First-principles data

* In₅La₄O₁₃ (Pbam): r²SCAN density 7.106 g/cm³, mean distance to the nearest neighbour 2.218 Å, lattice constant a 9.980 Å, lattice constant b 18.11 Å, lattice constant c 3.458 Å, mean distance from the O site to its first shell of neighbours 2.345 Å